Calculated properties

amorphous oxide with a metal composition of In:Ga:Zn = 3:1:1, Ga atom (bonded to 5 O; 3.91 Å from the defect) at an O vacancy holding one H (charge +1; as H on metal; the missing O was bonded to 2 In and 1 Zn; nearest metals In at 1.8 Å, Zn at 1.9 Å, In at 2.1 Å, In at 3.3 Å and Zn at 3.4 Å) / LAK on r2SCAN geometries (remark: such values missed their lab check; a learned potential made the glass; includes a lasting rearrangement of the glass) / quadrupole coupling C_Q of ⁷¹Ga 18.2 MHz
amorphous Ga-Zn oxide (Ga:Zn = 1:2), Ga atom (bonded to 4 O; 2.80 Å from the defect) at interstitial H (charge +1; as a hydroxyl; nearest metals Zn at 2.3 Å, Ga at 2.4 Å, Ga at 2.8 Å, Zn at 3.0 Å and Zn at 3.1 Å) / r²SCAN (remark: such values missed their lab check; a learned potential made the glass; includes a lasting rearrangement of the glass) / quadrupole coupling C_Q of ⁷¹Ga 7.3 MHz / field-gradient asymmetry η 0.52